1. Ba2Bi2O2TeS2 (C2/m): HSE12s calculated band gap 2.09 eV